Calculated properties

| Crystal | Space group | Theory | Computed band gap [eV] |
|---|---|---|---|
| CsRbPdCl4 | Pmmm | HSE | 3.28 |
| C8H8BrClO | P2_1/c | HSE | 4.40 |
| CrAmI6 | C2/m | HSE | 1.24 |
| V2Ru3As2 | R3m | HSE | 0.35 |